At the r2SCAN level, Ir3CuAl12 (Pmm2) shows an E_form of -0.54 eV atom⁻¹.